Computed values

When solid La(C13H23)3 (C13H23 has SMILES C=C(C=C([CH2-])C(C)(C)C)C(C)(C)C) (molecular crystal, space group P-1, Z = 2 in the primitive cell) is calculated with rev-vdW-DF2, the average length of the La–C bonds is 2.887 Å, the closest approach of hydrogen atoms in different molecules is 2.22 Å, the closest approach of carbon and hydrogen atoms in different molecules is 2.82 Å and the closest approach of carbon atoms in different molecules is 3.64 Å.